DFT results

We ran r²SCAN+rVV10 on Y impurity replacing Hf at the 180° DW on (010) in the polar o-phase (Pca2_1) of HfO2 (defect of charge -1 at (0, 0, 0) in paraelectric parent coordinates, one per 53 Å² of Pbca-like wall, tetragonal pattern inverted, polar layers unshifted) (remark: not checked against measurements; uncorrected for its images' field, which can attract the wall) and found that its Eb to the domain wall (positive if attractive) is 0.042 eV and its abs(ΔE) between the two domains is 0.001 eV.